We ran PBEsol on HSE06 geometries on niobium on the gallium site (NbGa) in β-gallia (charge +1, spin 1/2, on the Ga site with 6 O at a mean 2.00 Å, about Cs symmetry, nucleus: Ga with 6 O at 1.92 to 2.08 Å, 3.12 Å from the atom with the most spin, mean of 2 alike) and found that its ⁶⁹Ga nuclear quadrupole coupling eQV_zz/h is 8.15 MHz and its site spin magnetisation (Voronoi-cell integration) is 0.020 electrons.
When a lithium–lithium defect pair (Li_i–Li_Ga) in alpha-gallium(III) nitride (charge 0, spin 1/2, about Cs symmetry, nucleus: Ga with 4 N at 1.93 to 1.96 Å, 1.94 Å from the atom with the most spin) is calculated with DD-PBE0 on HSE06 geometries, the ⁶⁹Ga nuclear quadrupole coupling eQV_zz/h is 15.3 MHz and the site spin magnetisation (Voronoi-cell integration) is -0.007 electrons.